First-principles data

## dissociation of adsorbed IrF into adsorbed Ir and F on Ir(111) with 7.8 preadsorbed O atoms per nm², surface cell area 1.03 nm²
r2SCAN+rVV10//rev-vdW-DF2 results
remark: this method puts whole depositions too far uphill
reaction energy (each species adsorbed separately): 0.27 eV